First-principles data

Crystal & System & Functional & Remark & Result \\
\hline
P occupying Al sites at the coincidence-lattice interface of NiAl(110) against Ta-terminated TaN(0001) (WC structure) & solute at its lowest-energy site, one per 1.51 nm², with TaN strained 1.5% and -0.6% to fit a 13:20 surface-cell match at 16.1° rotation & r2SCAN meta-GGA & an idealized interface, with no sites tried inside the TaN & shortest P-Ni distance from the solute 2.19 Å; shortest P-Ta distance from the solute 2.51 Å; shortest P-Al distance from the solute 2.70 Å; Bader charge of the P solute -0.77 e; Voronoi volume of the P solute 10.4 Å³ \\
Σ3 (111)[1-10] symmetric tilt CSL boundary in CsCl-type NiAl with Al substituted by P & most stable site, solute coverage of 1 atom per 0.57 nm² & r2SCAN meta-GGA & - & shortest P-Ni distance from the solute 2.25 Å; shortest P-Al distance from the solute 2.87 Å; Bader charge of the P solute -0.52 e; Voronoi volume of the P solute 11.5 Å³ \\